Simulation summary

LAK predicts that As6C6Mn2Ru in P-31m, no. 162 has a total magnetic moment per atom of 0.67 μB/atom.
r2SCAN+rVV10 gives CaCr4MnSe8 in F-43m, no. 216 a total magnetic moment per atom of 1.21 μB/atom.
r2SCAN0 gives BaMo2O4 in Imma, no. 74 (remark: doubtful: it relaxed to a cell whose proportions differ from the given one's by over 8%) a total magnetic moment per atom of 0.00 μB/atom.
MS-B86bl gives AlNiP in P63/mmc, no. 194 (in the MgNiP lattice) a total magnetic moment per atom of 0.00 μB/atom.